First-principles data

r2SCAN meta-GGA predicts that rhombohedral Cr2S3 (R-3) has a phonon cut-off frequency ν_max of 387 cm-1, a frequency of the uppermost LO branch as q → 0 of 377 cm-1, a mean phonon frequency of 255 cm-1, a ΘD from the first moment of the phonon DOS of 490 K, a widest phononic band gap of 11 cm-1 and a ZPVE of 47.5 meV atom⁻¹.

r2SCAN+U gives triclinic Ba₃TiTa₂O₉ (P1̄) (remark: has imaginary modes; may be too low, without LO-TO splitting) a phonon cut-off frequency ν_max of 758 cm-1.

r2SCAN meta-GGA gives NaLiSe (Pnma) a phonon cut-off frequency ν_max of 386 cm-1, a frequency of the uppermost LO branch as q → 0 of 381 cm-1, a mean phonon frequency of 196 cm-1, a ΘD from the first moment of the phonon DOS of 375 K, a widest phononic band gap of 72 cm-1 and a ZPVE of 36.4 meV atom⁻¹.

r2SCAN meta-GGA predicts that cubic Sr₄Zn₆F₁₉ (I23) (remark: may be too low, without LO-TO splitting) has a phonon cut-off frequency ν_max of 407 cm-1.

r2SCAN+U gives Sr8Fe2Ru2O13 (C2/m) a phonon cut-off frequency ν_max of 812 cm-1, a frequency of the uppermost LO branch as q → 0 of 811 cm-1, a mean phonon frequency of 274 cm-1, a ΘD from the first moment of the phonon DOS of 525 K, a widest phononic band gap of 86 cm-1 and a ZPVE of 50.9 meV atom⁻¹.

r2SCAN meta-GGA predicts that orthorhombic BeSnN₂ (Pna2₁) has a phonon cut-off frequency ν_max of 831 cm-1, a frequency of the uppermost LO branch as q → 0 of 831 cm-1, a mean phonon frequency of 473 cm-1, a ΘD from the first moment of the phonon DOS of 908 K, a widest phononic band gap of 131 cm-1 and a ZPVE of 88.0 meV atom⁻¹.

Measurements on SiC (3C, F-43m) find a Debye temperature of 1200 K (quoted as acoustic-phonon Debye temperature, approximate). Measurements on SiC (β, F-43m) find a zone-centre LO phonon of 970 cm⁻¹. r2SCAN meta-GGA gives 51R-SiC a phonon cut-off frequency ν_max of 978 cm-1, a frequency of the uppermost LO branch as q → 0 of 978 cm-1, a mean phonon frequency of 602 cm-1, a ΘD from the first moment of the phonon DOS of 1155 K, a widest phononic band gap of 108 cm-1 and a ZPVE of 112.0 meV atom⁻¹.

r2SCAN+rVV10 gives perovskite BaZrS3 (Pnma) a phonon cut-off frequency ν_max of 428 cm-1, a mean phonon frequency of 175 cm-1, a ΘD from the first moment of the phonon DOS of 336 K, a widest phononic band gap of 83 cm-1, a ZPVE of 32.6 meV atom⁻¹ and an isochoric specific heat capacity (298 K) of 0.357 kJ/(kg K).

r2SCAN meta-GGA gives Pu2C3-type Y₂C₃ (remark: has imaginary modes; may be too low, without LO-TO splitting) a phonon cut-off frequency ν_max of 1454 cm-1.

r2SCAN meta-GGA predicts that Eu3GaO6 (Cmc21) has a phonon cut-off frequency ν_max of 668 cm-1, a frequency of the uppermost LO branch as q → 0 of 668 cm-1, a mean phonon frequency of 301 cm-1, a ΘD from the first moment of the phonon DOS of 578 K, a widest phononic band gap of 28 cm-1 and a ZPVE of 56.0 meV atom⁻¹.

r2SCAN+rVV10 predicts that monoclinic Y₂ScIn₃Se₆ (C2/m) has a phonon cut-off frequency ν_max of 256 cm-1, a frequency of the uppermost LO branch as q → 0 of 256 cm-1, a mean phonon frequency of 115 cm-1, a ΘD from the first moment of the phonon DOS of 220 K, a widest phononic band gap of 0 cm-1 and a ZPVE of 21.3 meV atom⁻¹.

r2SCAN meta-GGA gives antiperovskite Ca₃SnO (remark: may be too low, without LO-TO splitting) a phonon cut-off frequency ν_max of 402 cm-1.

r2SCAN meta-GGA gives rhombohedral IrF₃ (R3̄c) a phonon cut-off frequency ν_max of 601 cm-1, a frequency of the uppermost LO branch as q → 0 of 601 cm-1, a mean phonon frequency of 323 cm-1, a ΘD from the first moment of the phonon DOS of 620 K, a widest phononic band gap of 60 cm-1 and a ZPVE of 60.1 meV atom⁻¹.

r2SCAN meta-GGA predicts that cubic InGa₇As₈ (F4̄3m) has a phonon cut-off frequency ν_max of 279 cm-1, a frequency of the uppermost LO branch as q → 0 of 279 cm-1, a mean phonon frequency of 176 cm-1, a ΘD from the first moment of the phonon DOS of 338 K, a widest phononic band gap of 0 cm-1 and a ZPVE of 32.7 meV atom⁻¹.

r2SCAN meta-GGA gives orthorhombic FePS (Pmn2₁) a phonon cut-off frequency ν_max of 456 cm-1, a mean phonon frequency of 316 cm-1, a ΘD from the first moment of the phonon DOS of 607 K, a widest phononic band gap of 0 cm-1, a ZPVE of 58.9 meV atom⁻¹ and an isochoric specific heat capacity (298 K) of 0.516 kJ/(kg K).

r2SCAN meta-GGA predicts that Zr2Ti2C3 (C2/m) has a phonon cut-off frequency ν_max of 652 cm-1, a mean phonon frequency of 375 cm-1, a ΘD from the first moment of the phonon DOS of 719 K, a widest phononic band gap of 103 cm-1, a ZPVE of 69.7 meV atom⁻¹ and an isochoric specific heat capacity (298 K) of 0.418 kJ/(kg K).

r2SCAN meta-GGA predicts that rhombohedral CaLaNS (R3m) has a phonon cut-off frequency ν_max of 470 cm-1, a frequency of the uppermost LO branch as q → 0 of 469 cm-1, a mean phonon frequency of 215 cm-1, a ΘD from the first moment of the phonon DOS of 412 K, a widest phononic band gap of 14 cm-1 and a ZPVE of 39.9 meV atom⁻¹.

r2SCAN meta-GGA gives LiSrAs (Pnma) a phonon cut-off frequency ν_max of 367 cm-1, a frequency of the uppermost LO branch as q → 0 of 366 cm-1, a mean phonon frequency of 181 cm-1, a ΘD from the first moment of the phonon DOS of 347 K, a widest phononic band gap of 63 cm-1 and a ZPVE of 33.7 meV atom⁻¹.

r2SCAN+U gives orthorhombic CoFeCrO₄ (Imma) a phonon cut-off frequency ν_max of 701 cm-1, a mean phonon frequency of 376 cm-1, a ΘD from the first moment of the phonon DOS of 722 K, a widest phononic band gap of 0 cm-1, a ZPVE of 70.0 meV atom⁻¹ and an isochoric specific heat capacity (298 K) of 0.569 kJ/(kg K).

r2SCAN meta-GGA gives tetragonal Tb₂O(SeO₃)₂ (P4₂/ncm) a phonon cut-off frequency ν_max of 828 cm-1, a mean phonon frequency of 348 cm-1, a ΘD from the first moment of the phonon DOS of 667 K, a widest phononic band gap of 40 cm-1, a ZPVE of 64.7 meV atom⁻¹ and an isochoric specific heat capacity (298 K) of 0.360 kJ/(kg K).

r2SCAN+rVV10 predicts that monoclinic Cs₂PuO₂Cl₄ (C2/m) has a phonon cut-off frequency ν_max of 957 cm-1, a frequency of the uppermost LO branch as q → 0 of 957 cm-1, a mean phonon frequency of 185 cm-1, a ΘD from the first moment of the phonon DOS of 355 K, a widest phononic band gap of 518 cm-1 and a ZPVE of 34.4 meV atom⁻¹.

r2SCAN+rVV10 predicts that RbVSe2 (Fddd) has a phonon cut-off frequency ν_max of 347 cm-1, a frequency of the uppermost LO branch as q → 0 of 347 cm-1, a mean phonon frequency of 141 cm-1, a ΘD from the first moment of the phonon DOS of 271 K, a widest phononic band gap of 42 cm-1 and a ZPVE of 26.3 meV atom⁻¹.

r2SCAN meta-GGA gives Ba2SrF8 (C2/m) a phonon cut-off frequency ν_max of 382 cm-1, a frequency of the uppermost LO branch as q → 0 of 377 cm-1, a mean phonon frequency of 188 cm-1, a ΘD from the first moment of the phonon DOS of 361 K, a widest phononic band gap of 45 cm-1 and a ZPVE of 35.0 meV atom⁻¹.

r2SCAN meta-GGA gives hexagonal BaZnGe (P6₃/mmc) a phonon cut-off frequency ν_max of 196 cm-1, a mean phonon frequency of 112 cm-1, a ΘD from the first moment of the phonon DOS of 215 K, a widest phononic band gap of 7 cm-1, a ZPVE of 20.9 meV atom⁻¹ and an isochoric specific heat capacity (298 K) of 0.264 kJ/(kg K).